First-principles data

At the G0W0@r²SCAN (with r²SCAN's spin-orbit coupling added) level, OsSbSe (P21) shows a theoretical lowest direct G₀W₀ quasiparticle gap including SOC of 1.43 eV and a theoretical E_g,dir − E_g (G0W0+SOC) of 0.19 eV.

At the G0W0@r²SCAN (with r²SCAN's spin-orbit coupling added) level, BiFr3KPt2Sb3 (P21/m) shows a theoretical lowest direct G₀W₀ quasiparticle gap including SOC of 1.31 eV and a theoretical E_g,dir − E_g (G0W0+SOC) of 0.25 eV.

At the G0W0@r²SCAN (with r²SCAN's spin-orbit coupling added) level, Bi2LiO6V (Cc) shows a theoretical lowest direct G₀W₀ quasiparticle gap including SOC of 3.87 eV and a theoretical E_g,dir − E_g (G0W0+SOC) of 0.03 eV.

At the G0W0@r²SCAN (with r²SCAN's spin-orbit coupling added) level, PbSe3Ti (Pnma) shows a theoretical lowest direct G₀W₀ quasiparticle gap including SOC of 0.75 eV and a theoretical E_g,dir − E_g (G0W0+SOC) of 0.00 eV.

According to G0W0@r²SCAN (with r²SCAN's spin-orbit coupling added), AlAs3Ca3 (Cmce) has a theoretical lowest direct G₀W₀ quasiparticle gap including SOC of 2.03 eV and a theoretical E_g,dir − E_g (G0W0+SOC) of 0.00 eV.

According to G0W0@r²SCAN (with r²SCAN's spin-orbit coupling added), alpha-As2Te3 (C2/m) has a theoretical lowest direct G₀W₀ quasiparticle gap including SOC of 0.69 eV and a theoretical E_g,dir − E_g (G0W0+SOC) of 0.07 eV.

At the G0W0@r²SCAN level, B6C2F12 (R-3) shows a theoretical lowest direct G₀W₀ quasiparticle gap including SOC of 11.14 eV and a theoretical E_g,dir − E_g (G0W0+SOC) of 0.04 eV.

At the G0W0@r²SCAN (with r²SCAN's spin-orbit coupling added) level, orthorhombic Bi2Se3 shows a theoretical lowest direct G₀W₀ quasiparticle gap including SOC of 1.09 eV and a theoretical E_g,dir − E_g (G0W0+SOC) of 0.00 eV.